At the PBEsol on HSE06 geometries level, a pair made of Mg-site Na and the O vacancy (NaMg–VO) in rock salt magnesium oxide (charge 0, spin 1/2, about C4v symmetry, nucleus: Mg with 5 O at 2.02 to 2.10 Å, 3.13 Å from the atom with the most spin, mean of 4 alike) (remark: the isotropic part lacks core polarization) shows a ²⁵Mg Fermi contact term a_iso of -13.7 MHz and an anisotropic ²⁵Mg hyperfine coupling constant b (A∥ = a + 2b) of -1.33 MHz.
At the r2SCAN+rVV10//rev-vdW-DF2 level, Al(CH3)2 on Al/Ir-terminated IrAl(110) with 2.9 preadsorbed CH2CHCH2 per nm² (A = 1.02 nm²) (remark: the same calculation in rev-vdW-DF2 missed its lab check on clean surfaces) shows a formation energy relative to Al(s), CH4(g) and H2(g) of -0.59 eV and a change in adsorption energy relative to the clean surface (positive = weaker binding) of 0.05 eV.
At the harmonic transition-state theory on rev-vdW-DF2 level, the reaction Rh(acac)3* → Rh(CH3C(O)CHC(CH2)O)(acac)2* + H* on Rh(211) predosed with 1.1 acac per nm² (1.78 nm² cell, acac: acetylacetonate) (remark: this method missed its lab check on clean surfaces' barriers; the barrier may be too high, as the path starts above the reactants' lowest state; any barrier to entering the layer is left out; may be too fast, as any rise to the separated fragments isn't counted) shows a log10(reaction probability per collision from the gas) at 300 °C, site blocking by the layer ignored of 0.0.
According to CCSD(T)//ωB97X-D3(BJ), the bimolecular gas-phase exchange SiHBr3 + SiH4 → SiH2Br2 + SiH3Br (remark: not checked against measurements) has a ΔH of reaction at 298 K of 2.0 kJ mol⁻¹.
At the LAK on r2SCAN geometries level, a Ga atom (bonded to 4 O; 2.99 Å from the defect) at interstitial H (charge -1; as H on metal; nearest metals In at 1.8 Å, In at 2.2 Å, In at 2.5 Å, Ga at 3.0 Å and Ga at 3.2 Å) in a-InGaO (In:Ga = 1:1) (remark: such values missed their lab check; a learned potential made the glass; usually not the lowest form at this charge) shows a ⁷¹Ga NMR quadrupolar coupling parameter C_Q of -10.7 MHz.
At the LC-ωPBE-D3(BJ)/SMD//B3LYP-D4 level, aqueous-phase scission of the tungsten–oxygen bond in WO2(OH)-OWO2OH (a molecular model for WO3) by the H2PO4⁻ ion (1 M etchant, 3 more waters treated explicitly, bond from the metal to the incoming group forms first) (remark: this method missed its lab check; the change with temperature is unreliable; the metal has fewer neighbors than in many solids, so may react far more easily than its film; the metal may hold too few waters; ωB97M-V's barriers on metals are below measured ones; forms with a further bridge, which can be much lower, were left out) shows a per-bond log10 TST rate (rate in s⁻¹) for 1 M etchant at T = 80 °C of 6.8 and a per-bond log10 TST rate (rate in s⁻¹) for 1 M etchant at T = 160 °C of 8.1.
According to optB86b-vdW, a PtS2 bilayer with antiparallel layers shifting laterally from AbC AcB to AbC BaC stacking order (anion positions in capital letters, lowest atomic plane first) (remark: not checked against measurements; this method probably binds layers somewhat too strongly) has an interlayer binding energy of 23.44 meV/Å², an energy barrier to lateral sliding of the layers of 24.70 meV per unit cell and a sliding barrier per area ΔE/A of 2.271 meV/Å².
At the r2SCAN on HSE06 geometries level, Cd on Ga's site next to Cd on Ga's site in wurtzite GaN [P63mc] (charge -1, spin 1/2, about Cs symmetry, nucleus: Ga with 4 N at 1.89 to 1.95 Å, 1.89 Å from the atom with the most spin, mean of 2 alike) (remark: the isotropic part lacks core polarization; in a test radical the isotropic part was over 25% off the all-electron value) shows an isotropic hyperfine parameter a(⁶⁹Ga) of -75.3 MHz and a dipolar hyperfine coupling T(⁶⁹Ga) (A∥ = A_iso + 2T) of -1.70 MHz.
At the r²SCAN level, an In atom (bonded to 6 O at 2.12 to 2.34 Å) (the 3rd highest in coupling of 3 such) in a-InZnO (In:Zn = 5:1) (non-defective cell, melt-quench realization 4) (remark: such values missed their lab check, which had only other elements; a learned potential made the glass; the sign means little, as η is near 1) shows a ¹¹⁵In quadrupolar coupling constant C_Q of -182 MHz and an electric field gradient asymmetry parameter of 0.94.
According to r2SCAN+rVV10, Se-site Br (BrSe) in Ge4SeS3 [P-1] (ordered phase of the alloy) has a shortest Br–Ge separation, defect charge +1 of 2.65 Å, a bromine displacement from the lattice site in the +1 charge state of 0.07 Å, a shortest Br–Ge separation, defect charge 0 of 2.65 Å and a bromine displacement from the lattice site in the 0 charge state of 0.05 Å.
At the RPBE on r2SCAN+rVV10 geometries level, the Mo(110)/w-Al0.67Sc0.33N(0001)/Mo(110) capacitor in short circuit (8 cation planes thick, ordered alloy with zigzag chains of the rarer cation, bcc Mo strained to fit the film, abrupt single-domain model, with Al in place of all the outermost cations at its top interface) (remark: not checked against measurements) shows an up-minus-down polarization difference in n-type SBH, averaged over both electrodes of -0.07 eV and an energy difference between polarization states (up minus down) of 0.04 J/m².
According to optB88-vdW//rev-vdW-DF2, CHCHCHCHCHCCHCH(ads) → CHCHCCHCH(ads) + CHCHCH(ads) on η2-phase CuAl(001), Al/Cu-terminated, Miller indices referred to axes b < c < a (remark: not checked against measurements) has a surface reaction energy ΔE, each adsorbate in its own cell of -0.22 eV.
At the r²SCAN level, an In atom (bonded to 5 O at 2.05 to 2.21 Å) in amorphous In2O3 (non-defective cell, melt-quench realization 5) (remark: such values missed their lab check, which had only other elements; a learned potential made the glass; the sign means little, as η is near 1) shows a ¹¹⁵In quadrupolar coupling constant C_Q of 295 MHz and an electric field gradient asymmetry parameter of 0.92.
At the harmonic transition-state theory on RPBE//rev-vdW-DF2 level, the elementary step HCN* → CH* + N* on the Si-terminated (10-12) surface of TaSi2 at a preadsorbed Si coverage of 7.9 nm⁻² (A = 1.53 nm²) shows a log10 of the forward rate constant in s⁻¹ at 200 °C of 0.7, a log10 of the forward rate constant in s⁻¹ at 300 °C of 2.9, a log10 of the forward rate constant in s⁻¹ at 400 °C of 4.4 and a log10 of the reaction probability per gas-surface collision at 300 °C of -8.2.
At the RPBE at r2SCAN's lattice level, Y on Al's site next to interstitial N in wurtzite AlN [P63mc] (charge +2, C1 symmetry) shows a N-N bond distance at the defect site of 1.216 Å.
According to GGA-PBEsol, the band of the wag of SiH2 bonded to C and Ge (mixed with the rock of CH3 bonded to Si; Si-C stretch of CH3 bonded to Si; one mode per cell) at the reacting site after the step SiH3CH3(g) → SiH2CH3* + H* (at the two atoms of one dimer (bare Ge and bare Ge)) on pristine Ge(001)(2×1) (simulation cell of 2.6 nm²) (remark: the product may have lower forms) has a harmonic vibrational wavenumber ν̃ of 631 cm-1.
At the r2SCAN+rVV10 level, non-polar orthorhombic (Pbcn) HfO2 with N on 3.12% of the anion sites and compensating vacancies on 1.56% of the O sites (clamped to the polar phase's (111) plane at +2% biaxial strain, in its own lowest orientation, Hf32O61N2 cell) shows a volume per cation of 35.70 Å3 and an average in-plane stress (positive = tensile, negative = compressive) of 2.7 GPa.
According to HSE06 on r2SCAN geometries, an In atom (bonded to 6 O; to 5 O without the defect; 3.66 Å from the defect) at an O vacancy (charge +2; the missing O was bonded to 3 In and 1 Ga; nearest metals In at 2.3 Å, Ga at 2.4 Å, In at 2.5 Å, In at 3.2 Å and Ga at 3.5 Å) in a-InGaO (In:Ga = 2:1) (remark: such values missed their lab check, which had only other elements; a learned potential made the glass) has a ¹¹⁵In quadrupolar coupling constant C_Q of 180 MHz.
According to RPBE ΔSCF on r2SCAN+rVV10 geometries, a Cl atom (in Cl3Si; bonded to Si, and to Pt of the surface) of reacted SiHCl3 (split into Cl3Si (on Pt) and H (on Pt)) on bare Pt(111) (coverage 0.94 per nm²) (remark: its lab check passed, but had no case like this; other products may be lower) has a Cl 2p3/2 core-level binding energy (CLBE, Fermi-level reference, aligned to one measured peak) of 198.69 eV.
According to r²SCAN, a freestanding 1.16-nm-thick (110)-oriented thin film of ditantalum silicide [I4/mcm] (11-atomic-layer slab, both surfaces Ta-terminated, unrelaxed spacing of 0.75 Å to the subsurface Si layer, T = 300 K, transport along [001]) (remark: not checked against measurements) has a conductance per unit width in the ballistic limit of 10.1 G₀/nm, a ballistic electrical conductance divided by cross-section area of 0.674 ×10¹⁵ S/m², an area-normalized ballistic conductance relative to bulk of 1.30 and a ratio of electrical conductivity to that of the bulk for a common constant relaxation time of 1.13.
According to PBE0-D3(BJ) on r2SCAN+rVV10 geometries, one H2O molecule in amorphous Nb2O5 (at one cell's bottleneck, centred 1.68 Å from the nearest atom of the undisturbed glass, closest contact H to O 1.69 Å) (remark: not checked against measurements; a learned potential made the glass; bonds of the glass change; for the intact gas, which may also react with the glass; what the saddle joins is unconfirmed; the barrier is only a lower bound for its path; one of the path's saddles is unconfirmed, so the barrier may be too low; a lower path may be missing; counted from a lower form of the glass) has a diffusion barrier (highest point on the lowest-barrier path through the glass, relative to the lowest-energy site) of 1.78 eV.
At the transition-state theory on r2SCAN+rVV10 level, the reaction B-N + HBr → B-Br + H-N of one molecule with one B-N bond in amorphous BN with sp² bonding (representative scissile bond of 1.48 Å, attacked B center 3-fold coordinated by N, departing N 3-fold by B, angled 105° and 108° from that bond) (remark: not checked against measurements; the glass is a bond-switching model; may be several orders of magnitude too high; the highest of 3 saddles; rough, as the saddle's unstable mode wasn't resolved; no tunnelling or back reaction) shows a common logarithm of the rate constant in s⁻¹ at T = 25 °C, given a molecule neighboring the bond of -28.0 and a log10 of the reaction rate per bond in s⁻¹ at 25 °C, in equilibrium with the gas at 1 bar of -36.2.
At the r²SCAN level, vacancy-mediated Ag diffusion in niobium monocarbide [Fm-3m] (replacing carbon, with a carbon-site vacancy as its partner) (remark: not checked against measurements; activation energies built on it missed their lab check) shows an Em (3D) of 3.13 eV and an E_saddle,max (solute hops) − E_min (solute–vacancy pair) of 2.85 eV.
According to r2SCAN+rVV10, a polar Pca2_1 Hf0.5Zr0.5O2(111) slab between the (0001) faces of two ruthenium electrodes shorted together (6 cation planes thick, ordered alloy, hcp Ru strained to fit the film, abrupt single-domain model, polarization counted from cubic fluorite, with Zr in place of all the outermost cations at its top interface, polarized away from the top interface, at the interface that the polarization points toward) (remark: not checked against measurements) has a number of contacts per unit area between film O and electrode Ru atoms of 6.6 per nm², a minimum d(O–Ru) across the interface (film O, electrode Ru) of 2.04 Å, a mean contact distance between the film's oxygen and the electrode's ruthenium atoms of 2.09 Å, a number of contacts per unit area between film Zr and electrode Ru atoms of 17.7 per nm², a minimum d(Zr–Ru) across the interface (film Zr, electrode Ru) of 2.95 Å and a mean contact distance between the film's zirconium and the electrode's ruthenium atoms of 3.40 Å.
At the ωB97X-D3(BJ) level, the encounter complex in the gas-phase protolytic reaction of Al(C2H5)2(CH3O) with CH3OH yielding Al(C2H5)(CH3O)2 and C2H6 (in the singlet electronic state) shows an entropy relative to the separated reactants at 298 K and 1 bar of -164.8 J/(mol K) and a Hirshfeld charge of the first reactant fragment of -0.26 e.
According to HSE, Zr-site Au (AuZr) in monoclinic zirconium dioxide [P21/c] (charge -2, spin 1/2, about C1 symmetry, nucleus: Zr with 7 O at 2.00 to 2.28 Å, 3.67 Å from the atom with the most spin) (remark: hardly checked against measurements for such a metal; the isotropic part is numerically unsure by about 3 MHz; the isotropic part lacks core polarization) has a ⁹¹Zr hyperfine interaction tensor eigenvalue closest to zero of -5.08 MHz, an intermediate-magnitude principal value of the ⁹¹Zr hyperfine tensor of -6.05 MHz and a zirconium-91 principal hyperfine coupling (largest in magnitude) of -8.24 MHz.
According to r²SCAN, an O atom (bonded to 2 In and 1 Zn; to 4 In without the defect; 3.06 Å from the defect) at an O vacancy holding two H (charge 0; as two H on metals; the missing O was bonded to 4 In; nearest metals In at 1.7 Å, In at 2.4 Å, In at 2.4 Å, In at 2.8 Å and Zn at 3.7 Å) in a-InZnO (In:Zn = 2:1) (remark: not checked against measurements; a learned potential made the glass; includes a lasting rearrangement of the glass; with the core hole its sign may differ) has an O 1s binding energy shift without final-state effects, relative to the O average in the defect-free film of -0.26 eV and an initial-state O 1s core-level binding energy shift relative to the same atom in the defect-free structure of -0.36 eV.
According to rev-vdW-DF2, the surface reaction SiIN(CH3)2_ads → N(CH3)2_ads + SiI_ads at the Si/Ti-terminated (0001) surface of Ti5Si3 (remark: this method missed its lab check; the program warned about an electronic state) has an intrinsic activation energy of the surface step, from the adsorbed reactant of 1.12 eV.
According to HSE, a pair made of Zr-site La and Zr-site Y (LaZr–YZr) in HZO [Pc] (spin-1/2 center of approximate C1 symmetry in the -1 charge state, polar o-phase, Hf and Zr ordered on alternate (001) planes) (remark: this charge is never the stable one) has a total hafnium spin population of -0.01 electrons, a total lanthanum spin population of 0.03 electrons, a total oxygen spin population of 0.99 electrons, a total yttrium spin population of -0.01 electrons and a total zirconium spin population of -0.01 electrons.
According to ωB97M-V//ωB97X-D3(BJ), the bimolecular gas-phase exchange SiF2(CH3)2 + Al(CH3)3 → SiF(CH3)3 + Al(CH3)2F has an Eckart tunneling correction factor for the highest transition state at 100 °C of 1, an Eckart tunneling correction factor for the highest transition state at 200 °C of 1, an Eckart tunneling correction factor for the highest transition state at 300 °C of 1 and an Eckart tunneling correction factor for the highest transition state at 400 °C of 1.
At the GGA-PBEsol level, Zr migration by the vacancy mechanism in Ta [Im-3m] (path: the lowest for long-range travel, on Ta's site, paired with a vacancy of Ta) (remark: this method missed its lab check) shows a migration volume (positive if pressure raises the barrier) of 0.6 Å3, a strain derivative of the migration barrier for biaxial strain in the (110) plane (tensile positive), minimum over orientations of -35 meV/%, a biaxial strain sensitivity of the activation energy for migration, (110) plane, tension positive, signed maximum over orientations of 38 meV/%, a minimum strain derivative of the migration barrier over orientations, uniaxial stress along [100] (tensile strain positive) of -8 meV/% and a maximum strain derivative of the migration barrier over orientations, uniaxial stress along [100] (tensile strain positive) of 9 meV/%.
According to r²SCAN, an O atom (bonded to 4 Zn; 3.55 Å from the defect) at an O vacancy holding one H (charge +1; as H on metal; the missing O was bonded to 1 In and 3 Zn; nearest metals Zn at 2.0 Å, Zn at 2.2 Å, In at 2.6 Å, Zn at 2.7 Å and Zn at 3.2 Å) in a-InZnO (In:Zn = 1:5) (remark: not checked against measurements; a learned potential made the glass; without the cell's charged background, about 0.2 eV higher per unit of positive charge; with the core hole its sign may differ) has an O 1s binding energy shift without final-state effects, relative to the O average in the defect-free film of 0.10 eV and an initial-state O 1s core-level binding energy shift relative to the same atom in the defect-free structure of 0.08 eV.